First-principles data

According to PBE0-D3(BJ)//ωB97X-D3(BJ), gaseous TeH (name: tellurium monohydride) (remark: this method's mean absolute error is over its lab check's limit) has an adiabatic electron affinity (EA_a) of 1.99 eV.
According to B2GP-PLYP-D3(BJ)//ωB97X-D3(BJ), gaseous CrS2 (name: chromium disulfide) (remark: not checked against measurements; the double hybrid and the other functionals disagree; an electronic state is unsure) has an adiabatic electron affinity (EA_a) of 4.05 eV.
At the ωB97M-V//ωB97X-D3(BJ) level, gaseous SiCl(NCMe) (name: (acetonitrile)chlorosilicon) (remark: not checked against measurements) shows an adiabatic electron affinity (EA_a) of 1.48 eV.
According to B2GP-PLYP-D3(BJ)//ωB97X-D3(BJ), gaseous RuCpMe (name: (cyclopentadienyl)(methyl)ruthenium) (remark: not checked against measurements; a ground state's spin is unsure; spin-contaminated) has an adiabatic electron affinity (EA_a) of 0.30 eV and an anion VDE of 0.57 eV.
According to CCSD(T)//ωB97X-D3(BJ), gaseous Se(NMe2)2 (name: bis(dimethylamido)selenium) (remark: not checked against measurements; the ion is at best metastable) has an adiabatic electron affinity (EA_a) of -0.01 eV and an anion VDE of 1.29 eV.
According to CCSD(T)//ωB97X-D3(BJ), gaseous MoSF (name: fluorosulfidomolybdenum) (remark: not checked against measurements; a ground state's spin is unsure) has an adiabatic electron affinity (EA_a) of 1.61 eV and an anion VDE of 1.83 eV.
At the r2SCAN-D4//ωB97X-D3(BJ) level, gaseous Si2Cl6 (name: hexachlorodisilane (HCDS)) (remark: not checked against measurements) shows an adiabatic electron affinity (EA_a) of 1.38 eV and an anion VDE of 2.78 eV.
At the CCSD(T)//ωB97X-D3(BJ) level, gaseous PbMe4 (name: tetramethyllead) (remark: not checked against measurements; the ion is at best metastable) shows an adiabatic electron affinity (EA_a) of -0.31 eV and an anion VDE of 0.92 eV.
According to ωB97M-V//ωB97X-D3(BJ), gaseous AlF3(NHMe2) (name: (dimethylamine)trifluoroaluminium) (remark: not checked against measurements; the ion is at best metastable; a dipole-bound anion wouldn't show in this basis) has an AEA to a weakly bound anionic complex of fragments of -0.76 eV.
At the CCSD(T)//ωB97X-D3(BJ) level, gaseous SiMe3I (name: iodotrimethylsilane) (remark: not checked against measurements; the ion is at best metastable; a dipole-bound anion wouldn't show in this basis) shows an AEA to a weakly bound anionic complex of fragments of -0.16 eV.
According to ωB97M-V//ωB97X-D3(BJ), gaseous AlMe2(nPr) (name: dimethyl(propyl)aluminium) (remark: not checked against measurements; the ion is at best metastable) has an adiabatic electron affinity (EA_a) of -0.14 eV and an anion VDE of 0.58 eV.
According to PBE0-D3(BJ)//ωB97X-D3(BJ), gaseous Zr(MeCp)(OMe) (name: methoxo(methylcyclopentadienyl)zirconium) (remark: not checked against measurements; a ground state's spin is unsure) has an adiabatic electron affinity (EA_a) of 0.29 eV and an anion VDE of 0.28 eV.
According to CCSD(T)//ωB97X-D3(BJ), gaseous SiH3Cl (name: chlorosilane) (remark: the ion is at best metastable) has an adiabatic electron affinity (EA_a) of -0.38 eV.
At the ωB97M-V//ωB97X-D3(BJ) level, gaseous MnCpF (name: (cyclopentadienyl)fluoromanganese) (remark: not checked against measurements; a ground state's spin is unsure; the ion may have a lower form) shows an adiabatic electron affinity (EA_a) of 0.15 eV and an anion VDE of 1.31 eV.
According to ωB97M-V//ωB97X-D3(BJ), gaseous SnHPh (name: hydrido(phenyl)tin) (remark: not checked against measurements) has an adiabatic electron affinity (EA_a) of 1.19 eV.
At the PBE0-D3(BJ)//ωB97X-D3(BJ) level, gaseous SOF4 (name: thionyl tetrafluoride) (remark: this method's mean absolute error is over its lab check's limit) shows an adiabatic electron affinity (EA_a) of 2.47 eV.
At the r2SCAN-D4//ωB97X-D3(BJ) level, gaseous ZrCp(NH2)3 (name: triamido(cyclopentadienyl)zirconium) (remark: not checked against measurements; more diffuse functions might bind the anion more; the ion is at best metastable) shows an adiabatic electron affinity (EA_a) of -0.31 eV and an anion VDE of 0.14 eV.
According to r2SCAN-D4//ωB97X-D3(BJ), gaseous SiH2(PMe3) (name: dihydrido(trimethylphosphine)silicon) (remark: not checked against measurements; the ion is at best metastable; a dipole-bound anion wouldn't show in this basis) has an AEA to a weakly bound anionic complex of fragments of -0.31 eV.
At the CCSD(T)//ωB97X-D3(BJ) level, gaseous SiEtF2 (name: ethyldifluorosilicon) shows an adiabatic electron affinity (EA_a) of 1.64 eV.
At the ωB97M-V//ωB97X-D3(BJ) level, gaseous CF3CCHC(O)CF3 (remark: not checked against measurements) shows an adiabatic electron affinity (EA_a) of 3.12 eV.
At the B2GP-PLYP-D3(BJ)//ωB97X-D3(BJ) level, gaseous MoCl(NMe2) (name: chloro(dimethylamido)molybdenum) (remark: not checked against measurements; a ground state's spin is unsure) shows an adiabatic electron affinity (EA_a) of 0.99 eV and an anion VDE of 1.39 eV.
According to ωB97M-V//ωB97X-D3(BJ), gaseous TaO(OiPr)2 (name: diisopropoxooxotantalum) (remark: not checked against measurements) has an adiabatic electron affinity (EA_a) of 1.02 eV.
At the ωB97M-V//ωB97X-D3(BJ) level, gaseous AsH2(OH) (name: hydroxyarsine) (remark: not checked against measurements; more diffuse functions might bind the anion more; the ion is at best metastable) shows an adiabatic electron affinity (EA_a) of -0.45 eV and an anion VDE of 0.17 eV.
According to ωB97M-V//ωB97X-D3(BJ), gaseous Cr(CO)2 (name: dicarbonylchromium) (remark: not checked against measurements; spin-contaminated; a ground state's spin is unsure) has an adiabatic electron affinity (EA_a) of 0.82 eV.